DFT results

interstitial H near SiO2-covered polar faces of GaN (3.9 Å into the amorphous SiO2 from interface 2, the N face, (000-1), of GaN against SiO2, bonded to 1 O at charge +1, bonded to 1 Ga at charge -1) was studied in r2SCAN (remark: one site in one model; shallow levels aren't counted), where its q (E_VBM ≤ E_F ≤ E_CBM, GaN) equals 1 e.